| compound | space group | system | method | remark | result |
|---|---|---|---|---|---|
| IrSiS | P21/c | point defect Br_S, in the growth that favours it most | r2SCAN with HSE06 band edges | further charges may be stable | defect formation energy at the valence band maximum (q = +1) 1.11 eV; defect formation energy at the valence band maximum (q = 0) 2.89 eV |
| GaTeF | Pm | point defect Si_Ga, site 1b at 0.14 0.5 0.52, in the growth that favours it most | r2SCAN+rVV10 with HSE06 band edges | further charges may be stable | defect formation energy at the valence band maximum (q = +1) 0.66 eV; defect formation energy at the valence band maximum (q = -1) 5.05 eV |
| Mg2GeSiN4 | Pmn21 | point defect Al_Si, in the growth that favours it most | r2SCAN with HSE06 band edges | further charges may be stable | defect formation energy at the valence band maximum (q = 0) 1.42 eV; defect formation energy at the valence band maximum (q = -1) 2.44 eV |
| orthorhombic calcium zirconium trioxide | - | point defect O_i, in the growth that favours it most | r2SCAN with HSE06 band edges | - | defect formation energy at the valence band maximum (q = -2) 7.66 eV |
| GaZnCuSe3 | Cm | point defect Al_Zn, in the growth that favours it most | r2SCAN with HSE06 band edges | - | defect formation energy at the valence band maximum (q = +1) -0.23 eV; defect formation energy at the valence band maximum (q = 0) 0.94 eV |
| SiSeS | Cmmm | F on Se's site, in the growth that favours it most | r2SCAN+rVV10 with HSE06 band edges | - | defect formation energy at the valence band maximum (q = +1) 0.50 eV; defect formation energy at the valence band maximum (q = 0) 1.65 eV; defect formation energy at the valence band maximum (q = -1) 3.80 eV |
| Y2(CN2)3 (yttrium cyanamide) | R-3c | point defect O_N, in equilibrium with the phases into which the crystal would decompose | r2SCAN with HSE06 band edges | - | defect formation energy at the valence band maximum (q = +1) -0.05 eV; defect formation energy at the valence band maximum (q = 0) 3.43 eV; defect formation energy at the valence band maximum (q = -1) 6.41 eV |
| C2H10N2O6P2Zn2 | P21/c | point defect V_H, site 4e at 0.14 0.58 0.93, in equilibrium with the phases into which the crystal would decompose | r2SCAN+rVV10 with HSE06 band edges | further charges may be stable | defect formation energy at the valence band maximum (q = +1) -1.08 eV; defect formation energy at the valence band maximum (q = 0) 1.71 eV; defect formation energy at the valence band maximum (q = -1) 6.83 eV |
| GaBa2GeN | P21/m | point defect Si_Ga, in the growth that favours it most | r2SCAN+rVV10 with HSE06 band edges | - | defect formation energy at the valence band maximum (q = +1) 1.40 eV; defect formation energy at the valence band maximum (q = 0) 1.77 eV |
| Ga2BaAs2 | P21/c | point defect V_As, site 4e at 0.29 0.11 0.97, in the growth that favours it most | r2SCAN+rVV10 with HSE06 band edges | - | defect formation energy at the valence band maximum (q = -1) 2.57 eV; defect formation energy at the valence band maximum (q = -2) 4.04 eV; defect formation energy at the valence band maximum (q = -3) 5.42 eV |
| Ca2GeSiN4 | I-4 | point defect H_i, in the growth that favours it most | r2SCAN with HSE06 band edges | - | defect formation energy at the valence band maximum (q = +1) -0.79 eV; defect formation energy at the valence band maximum (q = -1) 5.25 eV |
| chalcopyrite SnMgAs2 | - | point defect O_As, in the growth that favours it most | r2SCAN+rVV10 with HSE06 band edges | - | defect formation energy at the valence band maximum (q = +1) 2.52 eV; defect formation energy at the valence band maximum (q = 0) 2.78 eV; defect formation energy at the valence band maximum (q = -1) 3.56 eV |